4H-SiC (#186), Ca_Si defect, 4H polytype, charge +1, spin 3/2, on the quasi-cubic site of Si, about Cs symmetry, nucleus: Si with 4 C at 1.83 to 1.89 Å, 3.85 Å from the atom with the most spin, mean of 4 alike by DD-PBE0 on HSE06 geometries (remark: a state with opposed spins is lower; the ground state is unsure) → net spin on the atom (in its Voronoi cell) 0.004 electrons
monoclinic HfO2, (Nb_Hf + H_i) complex, charge +1, spin 1/2, about C1 symmetry, nucleus: Hf with 7 O at 2.04 to 2.24 Å, 3.38 Å from the atom with the most spin by PBEsol on HSE06 geometries → net spin on the atom (in its Voronoi cell) 0.013 electrons
c-Si, Ag_Si defect, charge +1, spin 1, about Cs symmetry, nucleus: Si with 4 Si at 2.34 to 2.38 Å, 6.09 Å from the atom with the most spin by hybrid DFT (HSE06) (remark: the ground state is unsure) → net spin on the atom (in its Voronoi cell) 0.016 electrons, net s spin on the atom (in its PAW sphere) 0.001 electrons, net p spin on the atom (in its PAW sphere) 0.007 electrons
zinc-blende GaP, (Mg_Ga + H_i) complex, charge -1, spin 1/2, about Cs symmetry, nucleus: Ga with 4 P at 2.32 to 2.37 Å, 7.76 Å from the atom with the most spin by hybrid DFT (HSE06) (remark: this charge is never the stable one) → net spin on the atom (in its Voronoi cell) 0.018 electrons, net s spin on the atom (in its PAW sphere) 0.008 electrons, net p spin on the atom (in its PAW sphere) 0.009 electrons